Relaxed structures from a DFT study of the In vacancy at the In core of the 90° Shockley partial in InP (F-43m)

They can include metastable forms and reference structures, such as a clean host or a free molecule. Learned potentials proposed many of the starting structures, and made any amorphous part.

The defect in the dipole's cell (In287P288, net moment 1 μB), relaxed in r2SCAN:
575
Lattice="20.4103 -20.5032 0.021 22.9027 20.5032 -0.0398 0 0 16.707" pbc="T T T"
P 21.238 -17.517 0.026
In 23.632 -16.655 0.026
P 16.28 -14.092 0.03
P 23.513 -14.096 0.01
In 18.699 -13.24 0.025
P 11.419 -10.668 0.044
P 18.675 -10.676 0.017
In 13.844 -9.802 0.015
In 21.09 -9.821 0.006
P 21.138 -7.26 0.001
In 30.69 -6.451 0.004
In 16.342 -6.396 0.005
P 37.68 -3.897 0.018
In 11.457 -3.191 0.032
In 3.995 -2.964 0.039
In 1.173 0.435 0.012
P 36.879 2.934 0.013
P 7.923 2.966 -0.006
In 39.288 3.844 -0.001
P 24.594 6.43 -0.015
P 31.881 6.362 0.042
In 34.31 7.242 0.016
In 27.02 7.28 -0.003
P 19.825 9.819 -0.007
P 27.069 9.85 0
In 15.042 10.632 0.012
In 22.224 10.692 -0.012
In 29.491 10.716 0.021
P 22.191 13.252 -0.009
P 29.484 13.298 0.01
In 17.383 14.059 -0.001
In 24.596 14.113 -0.007
P 24.487 16.671 -0.015
In 19.633 17.509 -0.011
In 8.999 -6.312 0.051
P 8.95 -3.695 0.069
P 3.619 -0.423 0.068
In 14.198 0.474 0.115
In 31.874 3.775 0.101
P 15.005 13.178 0.069
In 33.12 -3.059 0.228
In 8.681 0.464 0.286
P 33.825 -0.644 0.766
In 11.492 0.388 1.269
P 35.984 -0.53 1.903
P 11.406 2.945 1.942
P 29.461 -10.704 2.042
P 29.995 -0.494 1.994
P 15.724 -0.409 2.027
P 22.91 -0.419 2.038
In 25.364 0.448 1.971
P 18.451 2.975 2.05
P 25.691 2.996 2.045
In 6.756 3.916 2.041
In 13.745 3.893 2.014
In 9.08 7.252 1.977
P 17.63 -17.508 2.117
In 20.038 -16.651 2.115
P 19.915 -14.093 2.109
P 27.084 -14.045 2.06
In 15.028 -13.273 2.121
In 22.319 -13.238 2.098
P 15.035 -10.686 2.113
P 22.285 -10.68 2.091
In 31.866 -9.898 2.063
In 10.211 -9.773 2.136
In 17.464 -9.827 2.108
In 24.681 -9.813 2.082
P 31.855 -7.363 2.069
P 17.519 -7.256 2.107
P 24.716 -7.259 2.078
P 10.235 -7.177 2.138
In 12.693 -6.377 2.091
In 19.947 -6.401 2.091
In 27.118 -6.417 2.068
P 27.214 -3.862 2.061
P 5.257 -3.803 2.135
P 12.821 -3.793 2.082
P 20.095 -3.84 2.09
In 22.52 -2.962 2.067
In 29.612 -3.037 2.069
In 36.514 -3.023 2.115
In 15.318 -2.925 2.073
In 18.136 0.428 2.057
In 40.887 0.442 2.069
P 4.399 2.986 2.092
In 35.562 3.693 2.113
In 28.156 3.819 2.057
In 20.854 3.853 2.055
P 35.509 6.307 2.092
P 13.822 6.433 2.05
P 20.98 6.41 2.066
P 28.236 6.392 2.077
In 30.673 7.234 2.135
In 16.221 7.251 2.071
In 23.386 7.282 2.071
P 16.238 9.798 2.094
P 23.433 9.843 2.078
P 30.703 9.822 2.108
In 18.627 10.67 2.081
In 25.845 10.704 2.085
P 18.586 13.222 2.087
P 25.825 13.268 2.084
In 20.974 14.094 2.079
In 28.239 14.14 2.103
P 20.853 16.648 2.069
In 23.239 17.519 2.068
P 22.898 20.069 2.055
In 34.23 -6.501 2.199
In 7.664 -2.865 2.216
In 4.817 0.445 2.156
P 33.036 2.869 2.235
P 34.172 -3.969 2.345
P 7.265 -0.344 2.28
In 32.338 0.383 2.554
P 12.18 -0.407 3.753
In 28.804 0.43 4.032
In 37.233 0.417 4.001
In 10.256 3.912 4.037
In 28.26 -9.873 4.133
P 28.257 -7.331 4.149
P 30.651 -4.063 4.137
In 26.086 -2.981 4.148
P 26.411 -0.432 4.12
In 14.578 0.403 4.138
In 21.719 0.443 4.14
P 14.894 2.965 4.091
P 22.05 2.991 4.136
In 17.282 3.832 4.14
In 24.477 3.857 4.133
P 10.258 6.458 4.076
In 12.649 7.282 4.134
P 12.646 9.822 4.148
P 21.231 -17.516 4.207
In 23.625 -16.653 4.199
P 16.284 -14.092 4.207
P 23.51 -14.099 4.186
In 18.703 -13.242 4.197
In 25.901 -13.237 4.167
P 11.418 -10.682 4.216
P 18.679 -10.68 4.192
P 25.858 -10.687 4.165
In 13.839 -9.793 4.205
In 21.093 -9.825 4.181
P 21.139 -7.265 4.176
P 13.879 -7.208 4.209
In 30.669 -6.584 4.16
In 16.323 -6.368 4.195
In 23.544 -6.394 4.165
In 9.025 -6.246 4.232
P 37.719 -3.877 4.192
P 16.439 -3.803 4.205
P 23.678 -3.838 4.158
In 3.954 -2.979 4.211
In 18.9 -2.962 4.175
In 11.607 -2.856 4.165
P 3.566 -0.437 4.201
P 19.27 -0.42 4.18
P 39.714 -0.428 4.15
In 1.157 0.436 4.183
P 29.346 2.949 4.173
P 36.878 2.97 4.19
P 7.86 3.11 4.15
In 39.299 3.845 4.165
P 31.876 6.342 4.245
P 17.394 6.39 4.157
P 24.599 6.42 4.151
In 34.308 7.227 4.18
In 19.789 7.257 4.156
In 27.023 7.278 4.159
P 19.824 9.813 4.165
P 27.073 9.849 4.168
In 15.052 10.629 4.187
In 22.22 10.685 4.167
In 29.496 10.727 4.189
P 15.033 13.168 4.238
P 22.181 13.241 4.168
P 29.509 13.31 4.182
In 17.399 14.075 4.178
In 24.582 14.1 4.17
P 24.456 16.655 4.163
In 19.668 17.534 4.159
P 9.063 -3.642 4.251
In 31.857 3.751 4.318
In 32.945 -3.113 4.432
In 8.294 0.588 4.439
P 32.264 -0.623 5.072
In 10.797 0.596 5.624
P 30.186 -0.627 5.919
P 11.426 3.039 6.117
P 29.457 -10.67 6.228
In 27.12 -6.444 6.242
P 27.201 -3.889 6.241
In 29.601 -3.12 6.213
In 22.519 -2.965 6.247
P 36.196 -0.47 6.153
P 22.884 -0.421 6.236
In 40.914 0.444 6.226
In 25.303 0.467 6.224
P 18.462 2.978 6.228
P 25.664 3.009 6.235
In 20.869 3.847 6.227
In 13.81 3.871 6.19
In 28.113 3.858 6.229
P 13.832 6.423 6.21
P 20.987 6.407 6.241
In 9.065 7.29 6.17
In 16.226 7.26 6.246
In 23.393 7.271 6.241
P 17.62 -17.509 6.301
In 20.031 -16.653 6.298
P 19.913 -14.094 6.289
P 27.082 -14.051 6.269
In 15.073 -13.222 6.298
In 22.319 -13.242 6.278
P 22.285 -10.683 6.271
P 15.054 -10.65 6.297
In 31.862 -9.864 6.258
In 10.213 -9.773 6.303
In 17.481 -9.812 6.281
In 24.683 -9.819 6.253
P 24.714 -7.265 6.253
P 31.858 -7.325 6.273
P 10.23 -7.183 6.31
P 17.53 -7.25 6.274
In 34.25 -6.504 6.342
In 19.954 -6.397 6.264
In 12.664 -6.298 6.297
P 5.206 -3.846 6.293
P 20.098 -3.839 6.254
P 12.739 -3.714 6.31
In 36.532 -3.019 6.271
In 7.609 -2.922 6.312
In 15.238 -2.904 6.303
In 4.613 0.433 6.341
In 18.053 0.439 6.273
P 4.377 2.99 6.277
In 35.656 3.845 6.294
In 6.743 3.905 6.258
P 28.221 6.419 6.258
P 35.556 6.411 6.277
In 30.659 7.259 6.306
P 16.244 9.807 6.275
P 23.429 9.831 6.253
P 30.697 9.837 6.282
In 18.636 10.667 6.254
In 25.841 10.683 6.257
P 18.599 13.217 6.258
P 25.804 13.244 6.258
In 20.983 14.101 6.259
In 28.215 14.104 6.262
P 20.86 16.656 6.252
In 23.247 17.528 6.258
P 22.937 20.082 6.265
P 34.208 -3.961 6.446
P 6.97 -0.443 6.387
P 15.581 -0.362 6.359
P 33.23 2.936 6.42
In 33.884 0.452 6.769
P 10.558 -0.436 7.992
In 29.105 0.441 8.148
P 26.605 -0.42 8.23
In 37.386 0.404 8.212
In 10.278 3.939 8.188
In 25.9 -13.191 8.347
P 25.88 -10.643 8.344
In 28.285 -9.811 8.319
P 28.313 -7.258 8.334
In 23.551 -6.388 8.342
P 30.796 -3.86 8.339
P 16.471 -3.83 8.35
P 23.692 -3.826 8.333
In 18.917 -2.973 8.345
In 26.102 -2.952 8.318
In 11.274 -2.886 8.294
P 19.288 -0.433 8.33
P 39.789 -0.438 8.337
In 21.706 0.451 8.315
P 7.937 2.993 8.315
P 22.046 2.997 8.325
P 29.38 2.983 8.293
P 14.995 3.11 8.297
In 17.369 3.912 8.321
In 24.469 3.871 8.325
P 24.587 6.427 8.339
P 10.252 6.475 8.257
P 17.438 6.453 8.332
In 12.657 7.273 8.29
In 19.829 7.296 8.333
P 12.655 9.809 8.313
P 19.842 9.846 8.346
In 22.239 10.702 8.345
In 17.405 14.047 8.346
P 24.476 16.667 8.349
In 19.659 17.507 8.345
P 21.233 -17.516 8.392
In 23.623 -16.649 8.385
P 16.286 -14.087 8.39
P 23.519 -14.09 8.369
In 18.706 -13.237 8.381
P 11.416 -10.66 8.399
P 18.681 -10.673 8.372
In 13.835 -9.776 8.386
In 21.095 -9.818 8.36
P 21.142 -7.256 8.354
P 13.881 -7.193 8.377
In 8.95 -6.362 8.397
In 16.33 -6.385 8.362
In 30.716 -6.425 8.353
P 37.709 -3.91 8.356
P 8.864 -3.805 8.406
In 3.98 -2.97 8.394
In 1.169 0.437 8.431
In 8.196 0.424 8.42
P 36.89 2.942 8.372
In 31.869 3.777 8.447
In 39.305 3.853 8.359
P 31.879 6.363 8.393
In 27.011 7.269 8.35
In 34.305 7.254 8.365
P 27.05 9.832 8.354
In 15.05 10.647 8.362
In 29.471 10.686 8.372
P 15.017 13.192 8.419
P 22.194 13.258 8.35
P 29.444 13.251 8.359
In 24.597 14.112 8.351
P 3.596 -0.429 8.504
In 14.515 0.604 8.515
In 33.205 -3.079 8.609
P 33.947 -0.607 9.227
In 12.012 0.67 9.733
P 36.002 -0.616 10.126
P 30.02 -0.489 10.315
In 25.357 0.454 10.321
P 11.415 3.105 10.278
In 13.785 3.977 10.345
In 9.064 7.297 10.346
P 27.089 -14.058 10.421
P 22.292 -10.679 10.445
P 29.453 -10.669 10.408
In 31.866 -9.893 10.42
In 24.689 -9.81 10.434
P 31.853 -7.358 10.427
P 24.724 -7.256 10.428
In 19.947 -6.398 10.442
In 27.127 -6.414 10.418
In 12.661 -6.233 10.432
P 27.226 -3.856 10.405
P 20.095 -3.836 10.437
P 12.73 -3.625 10.363
In 22.519 -2.957 10.416
In 29.626 -3.033 10.417
In 15.279 -2.918 10.419
P 22.906 -0.413 10.391
P 4.408 2.978 10.446
P 18.485 2.986 10.414
P 25.689 3.001 10.401
In 35.545 3.717 10.449
In 28.153 3.826 10.412
In 6.76 3.901 10.371
In 20.881 3.864 10.42
P 35.505 6.323 10.443
P 20.993 6.421 10.427
P 28.236 6.398 10.432
P 13.844 6.502 10.399
In 16.251 7.284 10.418
In 23.397 7.289 10.432
P 16.252 9.825 10.447
P 23.438 9.849 10.438
In 18.642 10.683 10.438
In 25.849 10.708 10.442
P 18.596 13.234 10.449
P 25.826 13.272 10.444
In 20.984 14.102 10.441
P 20.86 16.658 10.439
In 23.25 17.525 10.439
P 17.643 -17.503 10.48
In 20.053 -16.647 10.484
P 19.921 -14.091 10.467
In 15.027 -13.262 10.475
In 22.325 -13.237 10.457
P 15.035 -10.675 10.469
In 10.217 -9.755 10.49
In 17.466 -9.822 10.46
P 17.52 -7.253 10.456
P 10.239 -7.161 10.482
P 5.25 -3.797 10.493
In 36.524 -3.129 10.461
In 7.666 -2.893 10.525
P 15.817 -0.423 10.48
In 18.211 0.433 10.463
In 40.889 0.45 10.456
In 30.672 7.244 10.485
P 30.707 9.831 10.461
In 28.241 14.141 10.45
P 22.903 20.074 10.476
In 34.236 -6.535 10.557
In 4.868 0.443 10.558
P 33.025 2.889 10.589
P 34.174 -4 10.734
P 7.361 -0.341 10.7
In 32.334 0.412 10.946
P 12.085 -0.18 12.239
In 28.812 0.429 12.361
In 37.085 0.422 12.405
P 14.904 2.991 12.419
In 10.261 3.983 12.363
P 10.261 6.507 12.443
P 23.515 -14.104 12.545
In 25.903 -13.239 12.523
P 18.679 -10.684 12.542
P 25.857 -10.69 12.52
In 28.254 -9.864 12.503
In 13.832 -9.76 12.547
In 21.092 -9.827 12.532
P 21.14 -7.267 12.524
P 28.25 -7.325 12.509
P 13.869 -7.163 12.522
In 30.665 -6.59 12.52
In 16.327 -6.364 12.544
In 23.545 -6.394 12.513
P 30.638 -4.07 12.49
P 16.442 -3.803 12.536
P 23.679 -3.838 12.502
In 18.906 -2.961 12.523
In 26.086 -2.979 12.49
In 11.564 -2.743 12.492
P 26.418 -0.43 12.46
P 39.579 -0.431 12.455
In 14.602 0.443 12.539
In 21.754 0.446 12.515
P 22.06 2.997 12.507
P 29.345 2.951 12.522
P 36.852 2.973 12.522
P 7.888 3.146 12.51
In 17.299 3.845 12.489
In 39.292 3.838 12.513
In 24.486 3.862 12.497
P 17.397 6.4 12.51
P 24.606 6.426 12.513
In 34.307 7.239 12.538
In 12.662 7.296 12.494
In 19.794 7.266 12.514
In 27.029 7.285 12.518
P 12.649 9.829 12.508
P 19.828 9.822 12.525
P 27.081 9.858 12.526
In 15.058 10.62 12.548
In 22.226 10.694 12.527
In 29.503 10.739 12.541
P 22.191 13.252 12.53
P 29.52 13.326 12.533
In 17.397 14.062 12.544
In 24.596 14.114 12.531
P 24.481 16.672 12.53
In 19.643 17.532 12.514
P 21.26 -17.517 12.569
In 23.656 -16.658 12.566
P 16.276 -14.101 12.555
In 18.697 -13.246 12.55
P 11.42 -10.668 12.571
In 9.039 -6.24 12.571
P 37.702 -3.887 12.574
P 9.07 -3.628 12.583
In 3.984 -2.964 12.581
P 3.675 -0.413 12.64
P 19.315 -0.425 12.579
In 1.227 0.439 12.58
P 31.872 6.363 12.597
P 15.033 13.155 12.602
In 31.845 3.778 12.673
In 32.928 -3.122 12.807
In 8.473 0.701 12.828
P 32.226 -0.632 13.396
P 10.895 0.653 13.921
P 30.158 -0.641 14.26
P 11.344 2.827 14.348
P 36.1 -0.477 14.545
In 13.764 3.768 14.531
In 9.069 7.291 14.549
P 17.613 -17.511 14.644
In 20.031 -16.661 14.646
P 19.905 -14.101 14.64
P 27.089 -14.043 14.627
In 15.068 -13.226 14.645
In 22.311 -13.247 14.63
P 15.053 -10.652 14.627
P 22.277 -10.688 14.623
P 29.455 -10.673 14.595
In 31.861 -9.874 14.622
In 17.482 -9.817 14.63
In 24.674 -9.822 14.605
P 17.534 -7.255 14.619
P 24.703 -7.269 14.605
P 31.847 -7.339 14.633
In 19.958 -6.402 14.614
In 27.107 -6.447 14.6
In 12.679 -6.293 14.626
P 27.177 -3.894 14.591
P 20.105 -3.846 14.601
P 12.766 -3.662 14.606
In 29.575 -3.136 14.564
In 22.527 -2.969 14.597
In 36.49 -3.019 14.645
In 7.685 -2.856 14.644
In 15.291 -2.894 14.644
P 22.916 -0.427 14.601
In 18.049 0.438 14.643
In 40.828 0.436 14.55
In 25.332 0.464 14.582
P 4.424 2.982 14.638
P 18.441 2.977 14.589
P 25.674 3.009 14.594
In 20.856 3.847 14.59
In 6.775 3.92 14.647
In 28.122 3.856 14.588
P 13.79 6.339 14.561
P 20.984 6.407 14.6
P 28.229 6.421 14.614
P 35.554 6.402 14.626
In 16.191 7.21 14.6
In 23.393 7.278 14.599
P 16.227 9.766 14.634
P 23.44 9.84 14.61
P 30.704 9.853 14.637
In 18.618 10.65 14.614
In 25.854 10.703 14.614
P 18.588 13.205 14.626
P 25.836 13.268 14.615
In 20.97 14.101 14.613
In 28.251 14.143 14.618
P 20.847 16.66 14.604
In 23.237 17.53 14.61
P 22.877 20.079 14.583
In 10.221 -9.762 14.662
P 10.243 -7.159 14.661
In 34.238 -6.519 14.701
P 5.277 -3.798 14.659
P 15.564 -0.357 14.745
In 4.872 0.445 14.74
In 35.633 3.832 14.653
In 30.663 7.271 14.667
P 34.178 -3.986 14.81
P 33.204 2.948 14.759
P 7.34 -0.337 14.877
In 33.748 0.446 15.143
In 29.125 0.43 16.513
P 26.621 -0.426 16.592
In 37.314 0.376 16.637
In 10.277 3.833 16.567
P 10.275 6.388 16.59
In 25.889 -13.19 16.7
P 25.867 -10.645 16.696
In 28.273 -9.825 16.682
P 28.289 -7.277 16.691
P 13.895 -7.221 16.698
In 23.547 -6.392 16.697
P 30.739 -3.9 16.69
P 16.487 -3.841 16.699
P 23.689 -3.831 16.689
In 18.933 -2.982 16.695
In 26.099 -2.955 16.678
P 19.299 -0.442 16.681
P 39.741 -0.441 16.676
In 21.717 0.446 16.668
P 14.884 2.975 16.654
P 22.045 2.994 16.678
P 29.388 2.976 16.65
In 17.272 3.84 16.675
In 24.471 3.872 16.679
P 17.391 6.393 16.688
In 12.66 7.238 16.651
In 19.788 7.263 16.685
P 12.652 9.777 16.669
